transition-state theory on optB88-vdW//r2SCAN+rVV10 run on a-TiO2 (4.1 OH/nm²), reaction [C2H5O]* + Hf(NMe2)4 → NMe2* + [C2H5O]Hf(NMe2)3 (Hf(NMe2)4 = tetrakis(dimethylamido)hafnium) at a full inhibitor layer of ethanol (bound by EtOH + OH* → C2H5O* + H2O; 4.1 per nm²), less one molecule per cell,, in-plane cell area 1.46 nm², pressure of the gas 10 Pa (remark: not checked against measurements; in the adsorbed product the ligand only bridges to the surface; one patch of a glass that a learned potential made; with estimated vibrations) finished: −kB d ln k_des/d(1/T) of the gaseous product at 250 °C = 1.67 eV, 250 °C desorption rate constant of the gaseous product, as log10(k/s⁻¹) = 6.0
transition-state theory on rev-vdW-DF2//r2SCAN+rVV10 run on non-crystalline Si3N4 with 4.3 surface NH2 and 4.3 surface NH per square nanometer, reaction NH2* + FC6H4NH2 → C6H5FN* + NH3, in-plane cell area 1.16 nm², pressure of the gas 10 Pa (remark: not checked against measurements; its edge-sharing tetrahedra may be unusually reactive; one patch of a glass that a learned potential made; the slab has a lower form; with estimated vibrations) finished: −kB d ln k_des/d(1/T) of the gaseous product at 250 °C = 0.47 eV, 250 °C desorption rate constant of the gaseous product, as log10(k/s⁻¹) = 11.7